At the DFT (LDA) level, the cadmium zinc sulfide Cd4ZnS5 [I-4m2, no. 119] (-2.4% equibiaxial strain in (001)) shows a volume per atom of 22.4 Å³/atom.
At the DFT-PBEsol level, TbTe [Fm-3m] (-2% biaxial strain in the (110) plane) shows a calculated energy gap of 0.00 eV.
According to DFT-r2SCAN, Fe4Co4PtNi [Amm2] has a D(E) averaged from about 0.2 eV below to about 0.2 eV above E_F of 0.734 states/eV per atom, a spin polarization near the Fermi level of -66.16 % and a max. atomic spin moment m_s of 2.976 μB.
At the BEEF-vdW level, the Ba-Mg-La-Mn compound BaMg2LaMn [P4/mmm, no. 123] shows a magnetic moment per atom of 0.40 μ_B/atom.
According to DFT (LDA), Ag3CuRu2 [Amm2] (+0.75% biaxial strain in the (001) plane) has a calculated energy gap of 0.00 eV.
At the PBEsol+SOC level, B20-type manganese monogermanide (uudd state) shows a magnetic moment per atom of 0.00 μ_B/atom. Measurements on MnGe (B20, P213) find a saturation moment per atom of 0.95 μB (in a saturating field, 5 K, approximate; field-induced technical saturation above about 13 T, helimagnet, magnetization curves).
According to DFT-r2SCAN, MnAu2Ag6 [P-1] has a magnetic moment per atom of 0.50 μ_B/atom.
At the rev-vdW-DF2 level, the magnesium tin oxide MgSn2O3 [C2/m, no. 12] shows a volume per atom of 17.3 Å³/atom.